2H-tungsten disulfide (space group P6$_{3}$/mmc) was studied in GFN1-xTB (tight binding) (remark: doubtful: it relaxed to a cell whose proportions differ from the given one's by over 8%), where its single-crystal elastic constant C33 equals 81.97 GPa, its single-crystal elastic constant C44 equals 12.43 GPa and its ν (Hill average) equals 0.256.